According to r²SCAN+DMFT at 600 K, Ba3CoTa2O9 [P-3m1] (double counting: following, kelvin: 600) has a magnetic-ion contribution to the states at the poorer edge of the DMFT gap (0 if there is no gap or a wide band sets it) of 0.00 %.